DFT results

Al(C$_2$H$_5$)$_3$ adsorbed on Al/Cu-terminated θ-CuAl$_2$(101)
functional: detailed balance with unit sticking on optB88-vdW//rev-vdW-DF2
remark: the same calculation in rev-vdW-DF2 missed its lab check on binding energies; some starts fell apart, so it may be short-lived
log10 of the desorption rate constant in s⁻¹ at 200 °C: 5.5
log10 of the desorption rate constant in s⁻¹ at 300 °C: 7.6
log10 of the desorption rate constant in s⁻¹ at 400 °C: 9.1

CpH adsorbed on Al-terminated D023-ZrAl3(110)
functional: detailed balance with unit sticking on optB88-vdW//rev-vdW-DF2
remark: the same calculation in rev-vdW-DF2 missed its lab check on binding energies
log10 of the desorption rate constant in s⁻¹ at 200 °C: 4.8
log10 of the desorption rate constant in s⁻¹ at 300 °C: 6.9
log10 of the desorption rate constant in s⁻¹ at 400 °C: 8.4